Calculated properties

At the r2SCAN meta-GGA level, Sn for Ge in plane 1 (site 4, with 2 Ti and 2 Si as neighbours) at a contact of amorphous Ti0.50(Si,Ge)0.50 on Si0.5Ge0.5, wide sample 5 shows a volume change on adding the dopant of 4.81 Å^3, an energy remaining after the dopant is removed of -0.00015 eV and an absolute residual ΔV after dopant removal of 0.38 Å^3.

At the r2SCAN meta-GGA level, the selenium dopant replacing silicon at site 1 of plane 1, next to 3 Ti, 2 Ge and 1 Si atoms, at the interface between Si₀.₅Ge₀.₅ and amorphous Ti₀.₅₀(Si,Ge)0.50 (sample 2) shows a volume change on adding the dopant of 3.25 Å^3, an energy remaining after the dopant is removed of 0.0030 eV and an absolute residual ΔV after dopant removal of 1.0 Å^3.

According to r2SCAN meta-GGA, sample 3 of the junction between amorphous Ti₀.₃₃Si₀.₆₇ and the underlying Si with one Sn atom in an interstice of the film (site 2, coordination shell of 2 Ti and 6 Si) has a volume change on adding the dopant of 15.9 Å^3, an energy remaining after the dopant is removed of 0.0033 eV and an absolute residual ΔV after dopant removal of 0.11 Å^3.

At the r2SCAN meta-GGA level, B-doped a-Ti₀.₅₀(Si,Ge)0.50/Si₀.₅Ge₀.₅ contact sample 14 (dopant on Si site 1, plane 4, coordination: 2 Ge + 2 Si) shows a volume change on adding the dopant of -11.3 Å^3, an energy remaining after the dopant is removed of 0.00065 eV and an absolute residual ΔV after dopant removal of 0.13 Å^3.

At the r2SCAN meta-GGA level, the As-on-Si defect in atomic layer 3 (site 1, next to 4 Si atoms) of the Si/amorphous Ti₀.₃₃Si₀.₆₇ junction, sample 1 shows a volume change on adding the dopant of 1.54 Å^3, an energy remaining after the dopant is removed of 0.00029 eV and an absolute residual ΔV after dopant removal of 0.045 Å^3.

At the r2SCAN meta-GGA level, wide sample 9 of the contact of amorphous Ti₀.₅₀Si₀.₅₀ on silicon with Si replaced by In at plane 4, site 8 (4 Si neighbours) shows a volume change on adding the dopant of 8.48 Å^3, an energy remaining after the dopant is removed of 0.0011 eV and an absolute residual ΔV after dopant removal of 0.086 Å^3.

According to r2SCAN meta-GGA, Al for Si in plane 4 (site 4, with 4 Si as neighbours) at a contact of amorphous Ti0.50Si0.50 on Si, sample 9 has a volume change on adding the dopant of 1.48 Å^3, an energy remaining after the dopant is removed of 0.0014 eV and an absolute residual ΔV after dopant removal of 0.28 Å^3.

According to r2SCAN meta-GGA, Ga_Ge at the a-Ti₀.₅₀(Si,Ge)0.50/Si₀.₅Ge₀.₅ contact (plane 5, site 8, 1 Ge + 3 Si neighbours, wide sample 3) has a volume change on adding the dopant of -0.644 Å^3, an energy remaining after the dopant is removed of 0.00062 eV and an absolute residual ΔV after dopant removal of 0.39 Å^3.

At the r2SCAN meta-GGA level, B for Si in plane 2 (site 2, with 1 Zr and 4 Si as neighbours) at a contact of amorphous Zr0.50Si0.50 on Si, sample 2 shows a volume change on adding the dopant of -19.9 Å^3, an energy remaining after the dopant is removed of 0.11 eV and an absolute residual ΔV after dopant removal of 8.5 Å^3.

According to r2SCAN meta-GGA, Sb for Si in plane 4 (site 1, with 4 Si as neighbours) at a contact of amorphous Pt0.50Si0.50 on Si, sample 1 has a volume change on adding the dopant of 7.93 Å^3, an energy remaining after the dopant is removed of 0.00061 eV and an absolute residual ΔV after dopant removal of 0.21 Å^3.

At the r2SCAN meta-GGA level, the Sb-on-Si defect in atomic layer 5 (site 1, next to 4 Si atoms) of the Si/amorphous Ti₀.₅₀Si₀.₅₀ junction, sample 14 shows a volume change on adding the dopant of 9.07 Å^3, an energy remaining after the dopant is removed of -0.00015 eV and an absolute residual ΔV after dopant removal of 0.16 Å^3.

According to r2SCAN meta-GGA, the Se-on-Si defect in atomic layer 2 (site 1, next to 4 Si atoms) of the Si/amorphous Ti₀.₅₀Si₀.₅₀ junction, sample 14 has a volume change on adding the dopant of -3.22 Å^3, an energy remaining after the dopant is removed of 0.00020 eV and an absolute residual ΔV after dopant removal of 0.12 Å^3.

At the r2SCAN meta-GGA level, substitutional In on Ge site 4 of plane 3, with 2 Ge and 2 Si nearest neighbors, in sample 9 of an amorphous Ti₀.₅₀(Si,Ge)0.50 contact to Si₀.₅Ge₀.₅ shows a volume change on adding the dopant of 3.74 Å^3, an energy remaining after the dopant is removed of 0.00086 eV and an absolute residual ΔV after dopant removal of 0.25 Å^3.

According to r2SCAN meta-GGA, S-doped a-Ti₀.₅₀(Si,Ge)0.50/Si₀.₅Ge₀.₅ contact sample 11 (dopant on Si site 1, plane 1, coordination: 2 Ge + 2 Si) has a volume change on adding the dopant of -0.559 Å^3, an energy remaining after the dopant is removed of 0.00018 eV and an absolute residual ΔV after dopant removal of 0.085 Å^3.

At the r2SCAN meta-GGA level, the Ga-on-Si defect in atomic layer 3 (site 1, next to 4 Si atoms) of the Si/amorphous Ti₀.₅₀Si₀.₅₀ junction, sample 2 shows a volume change on adding the dopant of -0.584 Å^3, an energy remaining after the dopant is removed of 0.00055 eV and an absolute residual ΔV after dopant removal of 0.021 Å^3.

At the r2SCAN meta-GGA level, the P-on-Si defect in atomic layer 3 (site 4, next to 4 Si atoms) of the Si/amorphous Ti₀.₅₀Si₀.₅₀ junction, sample 14 shows a volume change on adding the dopant of 1.59 Å^3, an energy remaining after the dopant is removed of 0.00031 eV and an absolute residual ΔV after dopant removal of 0.0080 Å^3.

According to r2SCAN meta-GGA, the As-on-Si defect in atomic layer 1 (site 1, next to 4 Si atoms) of the Si/amorphous Y₀.₃₃Si₀.₆₇ junction, sample 4 has a volume change on adding the dopant of 5.24 Å^3, an energy remaining after the dopant is removed of 0.00076 eV and an absolute residual ΔV after dopant removal of 0.41 Å^3.

According to r2SCAN meta-GGA, substitutional Sb on Ge site 3 of plane 4, with 1 Ge and 3 Si nearest neighbors, in sample 2 of an amorphous Ti₀.₅₀(Si,Ge)0.50 contact to Si₀.₅Ge₀.₅ has a volume change on adding the dopant of 8.63 Å^3, an energy remaining after the dopant is removed of 0.00065 eV and an absolute residual ΔV after dopant removal of 0.10 Å^3.

At the r2SCAN meta-GGA level, the As-on-Si defect in atomic layer 2 (site 3, next to 4 Si atoms) of the Si/amorphous Ni₀.₅₀Si₀.₅₀ junction, sample 4 shows a volume change on adding the dopant of 2.65 Å^3, an energy remaining after the dopant is removed of 0.00055 eV and an absolute residual ΔV after dopant removal of 0.23 Å^3.

According to r2SCAN meta-GGA, S_Ge in the film at the a-Ni₀.₅₀Ge₀.₅₀/Ge interface (sample 3, site 2, neighbors: 2 Ni, 3 Ge) has a volume change on adding the dopant of -3.85 Å^3, an energy remaining after the dopant is removed of 0.00065 eV and an absolute residual ΔV after dopant removal of 0.045 Å^3.

According to r2SCAN meta-GGA, the Sb-on-Si defect in atomic layer 1 (site 1, next to 4 Si atoms) of the Si/amorphous Ni₀.₅₀Si₀.₅₀ junction, sample 3 has a volume change on adding the dopant of 7.60 Å^3, an energy remaining after the dopant is removed of 0.00085 eV and an absolute residual ΔV after dopant removal of 0.24 Å^3.

According to r2SCAN meta-GGA, Sb for Si in plane 2 (site 1, with 4 Si as neighbours) at a contact of amorphous Co0.50Si0.50 on Si, sample 4 has a volume change on adding the dopant of 7.54 Å^3, an energy remaining after the dopant is removed of -0.022 eV and an absolute residual ΔV after dopant removal of 0.62 Å^3.

At the r2SCAN meta-GGA level, the Ga-on-Si defect in atomic layer 3 (site 1, next to 4 Si atoms) of the Si/amorphous Ni₀.₅₀Si₀.₅₀ junction, sample 3 shows a volume change on adding the dopant of 0.0696 Å^3, an energy remaining after the dopant is removed of 0.00057 eV and an absolute residual ΔV after dopant removal of 0.41 Å^3.

According to r2SCAN meta-GGA, Al substituting for Ge in plane 1 at the interface of amorphous Ti₀.₅₀(Si,Ge)0.50 on Si₀.₅Ge₀.₅ (site 2, with 3 Ti, 2 Ge and 1 Si neighbors, sample 10) has a volume change on adding the dopant of -1.35 Å^3, an energy remaining after the dopant is removed of 0.0010 eV and an absolute residual ΔV after dopant removal of 0.23 Å^3.